{"formula": "glassy phosphosilicate network of composition Si₃₂P₄O₇₄ with 0.125 P atoms per Si", "case": "reaction P-O + HCl → P-Cl + H-O of one molecule with one P-O bond, at one 1.58 Å bond picked for a low transition state, with the attacked P bonded to 4 O, and the leaving O to 1 P and 1 Si at an angle of 137° to the bond, before the molecule comes", "xc": "r²SCAN+rVV10", "remark": "the glass is a bond-switching model", "Bader charge of the attacked P [e]": 3.76, "Bader charge of the leaving O [e]": -1.59}